At the PET-OMAD-S (machine-learned potential) level, Sr2Ba2LiB3N6 [No. 69] shows a cell volume per atom of 15.5 Å^3/atom. According to r²SCAN+SOC, Hf substituting for Zr in ZrNi4P2 [P42/mnm] (1 in 4) (remark: doubtful: the average over energy may be far from the value at the Fermi level itself, and can even change the other way) has an average DOS within approximately ±0.4 eV of the Fermi level of 0.671 states/eV per atom. At the MACE-MPA-0 (machine-learned potential) level, the (11-20) facet of Ni3PdCo [No. 160] (film thickness 3.8 Å) shows a surface energy γ of 2.03 J/m^2. According to B3LYP, Si2As2O [Cmc21] has a theoretical energy band gap of 2.44 eV. According to HSEsol, the (001) facet of InZr2N [No. 63] (film thickness 9.2 Å) has a workfunction of 3.51 eV. As measured, CeO2 (Fm-3m) has a mean surface energy of 0.86 J/m² (surface enthalpy, hydrated surface, averaged over facets, calorimetry on nanoparticles). According to r²SCAN-L, the (111) surface of ceria (CeO2) [Fm-3m] (6.2 Å film) (remark: doubtful: it includes the strain energy of another functional's geometry) has a surface energy γ of 0.78 J/m^2. According to DFT (r2SCAN), substitutional Fe on the Ni site in NiGe [No. 129] (substituted fraction x = 1/16) has an a-axis length of 3.282 Å, a lattice parameter c of 4.789 Å, a doped-site bond distance d_avg, averaged over the 10 nearest neighbours of 2.564 Å and a volume change per atom of -0.417 %. At the DFT (r2SCAN) level, the (010) facet of double perovskite IrZnLa2O6 (film thickness 11.5 Å) (remark: doubtful: two programs disagree under PBEsol) shows a net spin moment of 0.10 μ_B/atom. According to DFT (r2SCAN), Mg3Au2Ag2 [R-3m] has a theoretical energy band gap of 0.00 eV. According to DFT (r2SCAN), a neutral Rh vacancy (site 1 of 3) in Rh8Sr3B6 [No. 69] (34-atom supercell, referenced to the pure elements) has an energy of formation of 3.38 eV. At the MACE-MPA-0 (machine-learned potential) level, InCsBr2 [No. 15] (remark: doubtful: it relaxed to a cell whose proportions differ from the given one's by over 8%) shows a ΔHf of -1.37 eV atom⁻¹. At the r²SCAN+SOC level, AgPtZr4 [No. 123] shows an average DOS within approximately ±0.2 eV of the Fermi level of 0.514 states/eV per atom.